Simulation summary

[LDA] TaHfW2N4 (space group Pmm2), Pmm2 order with 44% unlike pairs: density of electronic states g(E) within roughly 0.4 eV on either side of the Fermi level = 0.270 states/eV per atom
[PBE] PdMoS4 (space group Imma): density of electronic states g(E) within roughly 0.4 eV on either side of the Fermi level = 0.587 states/eV per atom
[PBEsol] Pb3Ge5 (space group Pm): density of electronic states g(E) within roughly 0.4 eV on either side of the Fermi level = 0.197 states/eV per atom
[WC] GeSi7Ti4 (space group C2, monoclinic): density of electronic states g(E) within roughly 0.4 eV on either side of the Fermi level = 0.359 states/eV per atom